We ran DFT (PBE) on a (112̄0)-oriented surface of ordered Hg₀.₅Cd₀.₅ (R3̄m) (3.5 Å film) and found that its N(E) within ~0.2 eV of E_F is 0.459 states/eV per atom.
When a V(Na) (q = 0) center (10-fold site) in Ag₃Na₅O₄ (I4/mmm) (24-atom cell, from the pure elements) is calculated with PET-OMat-S (machine-learned potential), the defect formation energy is 1.88 eV.
We ran DFT (PBE) on a (100)-oriented surface of NaAg₄Br₅ (C2/m) (12.0 Å film) and found that its nearest-neighbor distance averaged over all atoms is 2.740 Å, its extent of the slab's atomic coordinates along the surface normal is 11.49 Å and its separation of the closest pair of atoms is 2.633 Å.
We ran r2SCAN meta-GGA on ordered CdS₀.₅Te₀.₂₅Se₀.₂₅ (Pm) and found that its formation energy per atom is -0.71 eV atom⁻¹.
We ran HSE06 hybrid DFT on a 2D sheet of PtS₂ (P3̄m1) (1 layer) and found that its calculated direct band gap is 2.825 eV.
We ran SCAN on a (100)-oriented surface of GeSc₂Te₄ (I4̄m2) (8.7 Å film) (remark: doubtful: it includes the strain energy of another functional's geometry) and found that its γ_surf is 0.32 J/m².
When a (001)-oriented surface of α-cristobalite-like CO₂ (12.7 Å film) is calculated with r²SCAN+D3(BJ), the ionisation energy is 9.43 eV.
We ran DFT (PBEsol) on a Se(Te) (q = 0) center (6-fold site) in ordered Sb₂Se₁.₅Te₁.₅ (P1̄) (30-atom cell) and found that its average outward relaxation of the first-neighbor shell around the defect is -0.091 Å and its maximum displacement of a host atom from its unrelaxed position is 0.143 Å.